First-principles data

r²SCAN run on AlP:Si (F-43m, N_Si = 7.6×10²⁰ cm⁻³, 3.12% of Al sites), periodic neutral impurities, r2SCAN lattice of the undoped host (remark: not checked against measurements) finished: difference in Fermi level depth in the conduction band (with SOC minus without, undoped host, rigid bands, equal electron count) = 0.000 eV
transition-state theory on PBEsol with r2SCAN+rVV10's prefactor run on lone Bi atom adsorbed on Cl-covered Si(100)-2×1 (two Cl per dimer, one on each Si atom) (remark: the same calculation in r2SCAN+rVV10 missed its lab check on barriers; the adatom is metastable, as it's lower once it enters or rearranges the surface; only a scale, as the barrier is under 3 kT) finished: surface-diffusion hop rate per path, lowest-barrier direction, 25 °C = 1.4e+11 s⁻¹, surface-diffusion hop rate per path, lowest-barrier direction, 100 °C = 1.7e+11 s⁻¹, surface-diffusion hop rate per path, lowest-barrier direction, 250 °C = 2.1e+11 s⁻¹, surface-diffusion hop rate per path, lowest-barrier direction, 400 °C = 2.3e+11 s⁻¹
r2SCAN ΔSCF on r2SCAN+rVV10 geometries run on bare (10-10) facet of hexagonal wurtzite ZnO, surface Zn atom (bonded to 3 O, and to N of the adsorbate; 0.1 Å below the adsorbate-free surface's top heavy atom; one of 2 alike) beside the adsorbed product of the step Sn(NMe2)4 → Sn(NMe2)3* + NMe2*, coverage 0.75 × 10¹⁴ cm⁻² (remark: its lab check passed, but had no case like this; the product may have lower forms) finished: Zn 2p3/2 BE shift from the substrate signal = 0.56 eV, initial-state contribution to the Zn 2p3/2 core-level shift relative to the substrate peak = 0.61 eV, final-state contribution to the Zn 2p3/2 core-level shift relative to the substrate peak = -0.05 eV
r2SCAN on HSE06 geometries run on HfSiO4 in I41/amd, F atom occupying an O lattice site paired with a P atom occupying a Si lattice site, q = +1, S = 1/2, approximate Cs symmetry (remark: this charge is never the stable one) finished: total spin population on the F atoms = 0.00 electrons, total spin population on the Hf atoms = 0.03 electrons, total spin population on the O atoms = 0.45 electrons, total spin population on the P atoms = 0.50 electrons, total spin population on the Si atoms = 0.02 electrons
binary-encounter-Bethe (BEB) theory on G0W0 levels//ωB97X-D3(BJ) run on gaseous GeH3, name: germyl radical (remark: this method missed its lab check) finished: peak total electron-impact ionisation cross-section = 5.26 Å²
GGA-PBEsol run on cubic zinc-blende GaN with 6.25% of the cations substituted by Mg and 2.08% by W, relaxed lattice parameters and positions (zero stress), one Ga44Mg3WN48 SQS, no configurational averaging (remark: not checked against measurements) finished: lattice constant a = 4.518 angstrom
optB86b-vdW run on bilayer of H-WSTe (Te-W-S from the bottom) on H-WSTe (S-W-Te from the bottom) in AbA BcB stacking, atomic planes listed from the bottom, A/B/C for anions and a/b/c for cations (remark: not checked against measurements) finished: VBM relative to the vacuum level above = -5.894 eV, vacuum-aligned CBM (top-side vacuum reference) = -4.800 eV
r2SCAN+rVV10 run on initially bare GaAs(110), after adsorbing 5.9 F per nm², 1.35 nm² cell (remark: a rebuilt layer, which a real surface needn't reach) finished: q_Ga from Bader analysis before modification, averaged over surface Ga that will bond to 1 added F = 0.70 e, mean atoms-in-molecules (AIM) Bader charge after the modification for surface Ga having 1 added F in its coordination shell = 1.01 e, mean interatomic distance, prior to modification, along the Ga–As back bonds that stay intact, for surface Ga binding 1 added F = 2.438 angstrom, post-modification average Ga–As back-bond distance (unbroken bonds) at surface Ga sites with 1 added F = 2.454 angstrom